First-principles data

Crystal  Space group  System  Theory  Computed band gap [eV]
PbZn5S3Se3  Cm  on the lattice of PbCd5S3Se3  r2SCAN0  3.3
BiFe₂O₆Ti  R3  (0001)-plane biaxial strain: +3%, cell clamped out of plane  PBEsol  0.0
BiCuH₄  Cmmm  under 3 GPa  PBE+D3(BJ)  0.0
CaI₂O₂Zr  P4mm  under 2 GPa  GW (G0W0@PBE)  2.4
AgCu₅Sn₂  Pm  -  RPBE  0.0
AlGa₄InP₆  R3  -  r2SCAN+D3(BJ)  1.7
Cs₃NbO₈  I4̄2m  -  HSE06@PBE  5.1
CsKH2F4  I422  +1.6% biaxial strain in the (001) plane  HSE06@PBE  8.6